Calculated properties

| Crystal | Symmetry | Functional | Remark | Result |
|---|---|---|---|---|
| Mo3Se4(3-1-21) slab | R-3 | DFT (r2SCAN) | - | surface energy 0.40 J/m² |
| PdBaGe2 | Pmmn | DFT (r2SCAN) | - | formation energy -0.67 eV per atom |
| SnCaSe2 | R-3m | r²SCAN+rVV10 | - | formation energy -1.33 eV per atom |
| Nd3Si2S8Br | C2/c | hybrid DFT (HSE06) | 4f levels left out | theoretical band gap 3.66 eV |